Simulation summary

Formula & Space group & Case & Theory & Remark & Result & observed \\
\hline
chromium metal & - & film with its surfaces parallel to the (001) planes, ca. 10 Å thick & DFT (LDA) & doubtful & N(E) within ~0.2 eV of EF 1.294 states/eV per atom & - \\
hcp hafnium (10-10) & P63/mmc & 5.5 Å thick film & DFT-r2SCAN & - & N(E) within ~0.2 eV of EF 1.514 states/eV per atom & - \\
Cd2NF & R-3m & - & RPBE & - & N(E) within ~0.2 eV of EF 0.142 states/eV per atom & - \\
CoFe & R-3m & - & DFT-PBE & - & N(E) within ~0.2 eV of EF 1.083 states/eV per atom; ⟨vF⟩ 2.872 10⁵ m/s; spin polarization near the Fermi level -63.89 %; largest atomic spin magnetic moment 2.537 μB & Fe0.5Co0.5 (B2, Pm-3m): ordered moment = 3 μB (for Fe, ordered alloy, approximate value, polarised neutron diffraction) \\
CoWP (001) & Pnma & 6.7 Å thick film & vdW-DF & doubtful: the average over energy may be far from the value at the Fermi level itself, and can even change the other way & N(E) within ~0.2 eV of EF 0.657 states/eV per atom & - \\
TiMoNH (11-20) & R3m & 7.4 Å thick film & DFT-PBE & - & N(E) within ~0.2 eV of EF 0.595 states/eV per atom & - \\
PtAu (11-20) & P-6m2 & 6.9 Å thick film & DFT-PBEsol & - & N(E) within ~0.2 eV of EF 0.746 states/eV per atom & - \\
Au2CuSn & P4mm & - & DFT-PBEsol & - & N(E) within ~0.2 eV of EF 0.291 states/eV per atom; ⟨vF⟩ 9.545 10⁵ m/s & - \\
indium (111) & Fm-3m & 10.7 Å thick film & r²SCAN+D4 & - & N(E) within ~0.2 eV of EF 0.364 states/eV per atom & - \\
cuprostibite (dicopper antimonide) & - & (100)-oriented surface, 4.0 Å thick film & DFT-PBE & - & N(E) within ~0.2 eV of EF 0.830 states/eV per atom & - \\
NbSSe & P63mc & two-dimensional crystal, 4 ML & PBE+D3(BJ) & - & N(E) within ~0.2 eV of EF 0.900 states/eV per atom & - \\
ordered W0.5Mo0.5 (100) & C2/m & 4.4 Å thick film & vdW-DF-cx & - & N(E) within ~0.2 eV of EF 0.999 states/eV per atom & - \\